Computed values

At the HISS level, a Si dangling bond (backed by two Si and one Ge, a centre of the Pb family) with Al in place of the Si near the interface of SiO2/Si0.75Ge0.25(001) interface with the Si0.75Ge0.25 strained to Si (at a depth of 0.9 Å in the Si0.75Ge0.25 from interface 1) (remark: one site in one model; shallow levels aren't counted) shows a thermodynamically stable charge state for all Fermi levels in the Si0.75Ge0.25 gap of 0.00 e.